DFT results

monoclinic NaLiPbO3 (sodium lithium lead oxide) (C2/m)
functional: DFT-PBEsol
calculated minimum vertical gap between the valence and conduction bands: 1.51 eV

rhombohedral La2GeCl2 (R-3m)
functional: r2SCAN+D4
calculated minimum vertical gap between the valence and conduction bands: 0.73 eV

cubic CaScTcH6 (calcium scandium technetium hydride) (F-43m)
functional: DFT-HSE06
calculated minimum vertical gap between the valence and conduction bands: 2.90 eV

tetragonal dimagnesium silicate (Mg2SiO4) (I4/mmm)
functional: DFT-HSE06
calculated minimum vertical gap between the valence and conduction bands: 6.29 eV
mass density: 3.69 g/cm3
E_hull (compound itself excluded from the hull): 383 meV per atom
observed: Mg2SiO4 (forsterite, Pnma): optical gap 7.5 eV (single crystal, onset of absorption, possibly excitonic, band gap may be higher, optical transmission); Mg2SiO4 (olivine, Pnma): density 3.21 g/cm³

tetragonal LiRaCl3 (lithium radium chloride) (P4/mbm)
functional: DFT-r2SCAN
calculated minimum vertical gap between the valence and conduction bands: 5.29 eV

orthorhombic tin difluoride (SnF2) (Pna21)
functional: DFT-r2SCAN
calculated minimum vertical gap between the valence and conduction bands: 4.37 eV

trigonal scandium sesquiselenide (Sc2Se3) (P-31m)
functional: DFT-HSE06
calculated minimum vertical gap between the valence and conduction bands: 1.61 eV
observed: Sc2Se3 (Fddd): band gap 2.13 eV

tetragonal PbIn2Te4 (lead indium telluride) (I-4)
functional: DFT-r2SCAN
calculated minimum vertical gap between the valence and conduction bands: 1.74 eV

trigonal Ca2LaH7 (calcium lanthanum hydride) (P3m1)
functional: DFT-r2SCAN
calculated minimum vertical gap between the valence and conduction bands: 2.04 eV

MgAl2Se4 (Fd-3m)
functional: DFT-HSE06
calculated minimum vertical gap between the valence and conduction bands: 2.68 eV
mass density: 4.22 g/cm3
E_hull (compound itself excluded from the hull): 39 meV per atom

rhombohedral silver bismuth sulphide (AgBiS2) (R-3m)
functional: DFT-HSE06
calculated minimum vertical gap between the valence and conduction bands: 1.85 eV

Cs2Cd3Te4 (Ibam)
functional: DFT-HSE06
calculated minimum vertical gap between the valence and conduction bands: 2.45 eV
observed: band gap 2.45 eV (single crystal, direct, undoped)

half-Heusler YNiSb
functional: DFT-r2SCAN
calculated minimum vertical gap between the valence and conduction bands: 1.30 eV

rhombohedral PbZnF6 (lead zinc fluoride) (R-3)
functional: DFT-HSE06
calculated minimum vertical gap between the valence and conduction bands: 4.13 eV

In4GeSiS4 (P3m1)
functional: DFT-HSE06
calculated minimum vertical gap between the valence and conduction bands: 1.73 eV
mass density: 4.09 g/cm3
E_hull (compound itself excluded from the hull): 19 meV per atom

P5S (Pm)
functional: DFT-HSE06
calculated minimum vertical gap between the valence and conduction bands: 1.22 eV